Calculated properties

Within ωB97M(2) with measured sublimation enthalpies, the reaction WOCl4(g) + 8/17 (CH3)3CNH2(g) → W(s) + 5/17 CH3CCH(g) + CO(g) + 4/17 N2(g) + 4 HCl(g) (remark: the same calculation in ωB97M-V missed its lab check) is found to have a ΔHr at 298 K of 3.58 eV.
the deposition of TiSi₂(s) from TiI₄(g) and 4 SiH₂Cl₂(g), releasing 2 SiI₂(g) and 8 HCl(g) was studied in ωB97M(2) with measured sublimation enthalpies and rev-vdW-DF2's formation energy of the solid (remark: the same calculation in ωB97M-V missed its lab check), where its ΔHr at 298 K equals 8.66 eV.